B1WC predicts that Fe at the In position in InSiTe3 [P-31m] (substituted fraction x = 1/6) (remark: doubtful: the run may have ended in a false, metastable or unconverged electronic or spin state) has a calculated widest gap near the Fermi level of 0.823 eV, a calculated gap between filled and empty levels of 0.823 eV, a net spin moment of the cell of 1 μB and a largest spin moment on one atom of 2.294 μB.
DFT-r2SCAN predicts that Zn at the Ti position in Ti2C [I4_1/amd] (substituted fraction x = 1/16) has a lattice constant a of 6.091 Å, a lattice constant c of 8.591 Å, a mean distance from the doped site to its 3 nearest neighbours of 2.236 Å and a change in volume per atom of -0.787 %.
rSCAN gives Cd2Mg2S3Se [Amm2] a calculated band gap of 2.14 eV.
r2SCAN+SOC predicts that Hf substituting for Ta (next to 5 Pd and 9 Ta) in Ta5Pd2 [I4/mmm] (1 in 25) has a density of states within about 0.4 eV of the Fermi level of 0.837 states/eV per atom.
DFT-PBEsol gives P at the O position (site 2 of 3) in SnSrO3 [P2_1/m] (substituted fraction x = 1/18) (remark: doubtful) a calculated widest gap near the Fermi level of 0.657 eV. In experiments on SnSrO3 (Pnma), the optical gap is 3.88 eV (298 K, direct allowed transition, undoped, UV-visible absorption).
DFT (LDA) predicts that Ga2AlIn3As3Sb3 [P31m] (remark: doubtful: it includes the strain energy of another functional's geometry) has a formation energy of -0.17 eV/atom.
DFT-PBEsol predicts that AlB3PAs3 [Pm] has a calculated band gap of 0.00 eV.
DFT-PBEsol gives the (110) facet of CuRu2Sc3 [P4/mmm] (4.5 Å slab) a density of states within about 0.2 eV of the Fermi level of 0.894 states/eV per atom.
vdW-DF-C09 gives P at the Se position (next to 3 Zr) in PtZrSe2Te2 [P3m1] (substituted fraction x = 1/8) (remark: doubtful: it includes the strain energy of another functional's geometry) a substitution energy of 1.17 eV.
DFT-HSE06 predicts that Bi substituting for Te (site 3 of 7) in CdHg4Zn2Te7 [Imm2] (1 in 14) has a calculated gap between filled and empty levels of 0.000 eV.
optB88-vdW predicts that PbLi2Na2Sb2 [R-3m] (remark: doubtful: it includes the strain energy of another functional's geometry) has a formation energy of -0.46 eV/atom.
DFT-HSE06 gives PtFe5 [P-1] a density of states within about 0.4 eV of the Fermi level of 0.335 states/eV per atom, a spin polarisation near the Fermi level of -29.74 % and a largest spin moment on one atom of 3.206 μB.
DFT-PBEsol gives Rh at the Ru position in rutile RuO2 (substituted fraction x = 1/8) a substitution energy of 0.38 eV.
DFT-r2SCAN gives the (100) facet of AuPdTi [I4mm] (8.3 Å slab) a mean distance to the nearest neighbour of 2.634 Å, a distance between the film's outermost nuclei of 6.848 Å and a shortest distance between two atoms of 2.530 Å.
r2SCAN+rVV10 gives the neutral Sn vacancy in Sn2Ni [Fm-3m] (Ni-rich environment, 24 atoms per supercell) (remark: doubtful) a formation energy of 0.98 eV.
PBEsol+DMFT predicts that W2Mn4GeSi [P4/mmm] has a largest lasting moment of a d shell in the paramagnet of 0.201 μB, a largest instantaneous moment of a d shell of 1.876 μB and a mass enhancement of the quasiparticles of 1.274.